Simulation summary

[RPA+ on HSE06's orbitals] β-silicon nitride, P_i migration, q=-1 (remark: this method missed its lab check): energy barrier to migration along [0 0 1] = 0.64 eV
[r2SCAN+rVV10] CuSbTe3 (P21/m, monoclinic): E_exfol = 34.5 meV/Å², per-atom exfoliation energy = 162 meV/atom, E_exf (lower-energy stacking) = 37.8 meV/Å², N(EF) of the monolayer = 0.17 per eV per atom, valence–conduction band overlap in the monolayer = 0.24 eV
[r2SCAN with HSE06 band edges] Ca2Pt3O8 (R-3m, rhombohedral), Li atom occupying a Ca lattice site, in equilibrium with the phases into which the crystal would decompose (remark: further charges may be stable): E_f(q = -1, EF = E_VBM) = 2.20 eV
[r2SCAN+rVV10] aluminum oxyfluoride (Pmmn, orthorhombic): E_exfol = 21.4 meV/Å², per-atom exfoliation energy = 37 meV/atom, ionization potential (IP) of the isolated layer = 8.23 eV, monolayer electron affinity = 1.40 eV, geometric thickness of one layer (without vdW radii) = 3.98 Å
[r2SCAN] SrCo2As2 (I4/mmm, tetragonal), neutral Sr-site vacancy, Sr-rich: defect formation energy (no ionic relaxation) = 2.96 eV, total magnetic moment change ΔM = 0.0 μB
[r2SCAN] (100) MgHf2O5 surface (Cmcm, orthorhombic), MgHf2O5 termination above MgHf2O5: occupied surface-state energy relative to the VBM = 0.51 eV, offset of the empty surface band minimum below the bulk CBM = 0.49 eV, tensile surface stress τ averaged over in-plane directions = 1.4 N/m
[r2SCAN+rVV10] W0.238Mo0.762S2 (P63/mmc), random alloy: mean atomic volume = 18.1 Å3/atom
[r2SCAN] HfTi3N4 (Cmmm), (201) surface, ending in HfTi3N4 over HfTi3N4: surface energy = 1.50 J/m²
[r2SCAN with HSE06 band edges] uranyl chloride (Pnma, orthorhombic), Cl-site vacancy (remark: further charges may be stable): unpaired electron count at charge +1 = 0.00, unpaired electron count at charge 0 = 1
[HSE06] m-zirconium dioxide, Y atom occupying a Zr lattice site complexed with an Al atom occupying a Zr lattice site (remark: the host may rearrange around Al_Zr–Y_Zr(0)): association energy (energy released on pairing) for neutral defects = 1.76 eV
[HSE06] β-gallium(III) oxide, Ag_i migration, q=+1 (remark: this method missed its lab check): energy barrier to migration along [0 1 0] = 0.08 eV
[r2SCAN with HSE06 band edges] MgZnO2 (Pmc21, orthorhombic), O-site vacancy, site 2a at 0 0.16 0.62 (remark: further charges may be stable): free-to-bound emission linewidth at 300 K (hole capture in charge state 0) = 0.60 eV
[r2SCAN with HSE06 band edges] Li5ReO6 (C2/m, monoclinic), Re-site vacancy: unpaired electron count at charge -3 = 0.00
[r2SCAN with HSE06 band edges] Sr2InTaO6 (C2/m, monoclinic), antisite In on the Sr sublattice: free-to-bound emission linewidth at 300 K (hole capture in charge state -1) = 0.66 eV
[r2SCAN] BeSiAsP (I212121, orthorhombic): computed band gap = 1.16 eV
[PBE0] monoclinic hafnia, Mg atom occupying a Hf lattice site complexed with a La atom occupying a Hf lattice site (remark: the host may rearrange around La_Hf–Mg_Hf(-1)): association energy (energy released on pairing) for La_Hf[-1] + Mg_Hf[0] → (La_Hf-Mg_Hf)[-1] = 0.98 eV
[HSE06] cubic perovskite cesium calcium fluoride (Pm-3m, cubic), antisite Ca on the Cs sublattice: (0/+1) donor level above the valence band = 8.12 eV, (0/+1) donor level below the conduction band = 1.12 eV, (-1/0) acceptor level above the valence band = 8.54 eV, (-1/0) acceptor level below the conduction band = 0.70 eV
[r2SCAN+rVV10 with HSE06 band edges] Ga4GeSb2Te (I-42m, tetragonal), C atom occupying a Sb lattice site, in the growth that favours it most: midgap formation energy = 1.75 eV
[r2SCAN] 4H-silicon carbide, N interstitial complexed with a N interstitial (remark: N_i can rearrange into a lower defect): association energy (energy released on pairing) for N_i[0] + N_i[0] → (N_i-N_i)[0] = 2.13 eV, association energy (energy released on pairing) for N_i[-1] + N_i[-1] → (N_i-N_i)[-2] = 0.94 eV
[r2SCAN+rVV10 with HSE06 band edges] Al4SnSe7 (Pc, monoclinic), Sb atom occupying a Sn lattice site (remark: further charges may be stable): ZPL position for hole capture by a center of charge -1 = 1.81 eV, lattice relaxation energy for hole capture by the -1 charge state = 0.81 eV, ⟨ħω⟩ (h⁺ capture, initial q = -1) = 22 meV, classical activation barrier to radiationless hole capture at a centre of charge -1 = 0.31 eV, PL peak position for radiative hole capture by the -1 charge state = 1.00 eV, free-to-bound emission linewidth at 300 K (hole capture in charge state -1) = 0.49 eV
[r2SCAN] Cr5B3 (I4/mcm), (110) surface, ending in 2 Cr over Cr2B2 and, on the other side, ending in B over Cr4B2: mean surface excess energy per unit area = 3.88 J/m², half the trace of the mean surface stress tensor (tensile positive) = 3.2 N/m
[r2SCAN] (101) Sr2ZrO4 surface (Pbam, orthorhombic), O termination above O and Sr, from the bulk band edges: conduction band minimum below the vacuum level = 0.55 eV
[r2SCAN] SrPt2S4 (P21/m), (100) surface, ending in Sr over 2 S, from the bulk band edges: ionization potential (IP) = 4.98 eV
[HSE06] B0.933In0.067P (P63mc), random alloy: band gap from the valence band maximum to the conduction band edge at M = 1.82 eV